{"formula": "(101) surface of α-cristobalite SiO2 with 4.9 Q³ silanols/nm²", "case": "band of the antisymmetric C-H stretch of CH3 bonded to Al (6 modes per cell) at the reacting site after the step O-SiMe3* + [AlMe2(OiPr)]2 → O-Al2Me3(OiPr)2* + SiMe4 (earlier: SiMe3(NMe2) binds at O-H and loses NMe2 as HNMe2), 1.6 nm² cell", "xc": "GGA-PBEsol", "remark": "such values missed their lab check in r2SCAN+rVV10; the product may have lower forms", "intensity-weighted centroid of the harmonic frequencies [cm⁻¹]": 3015}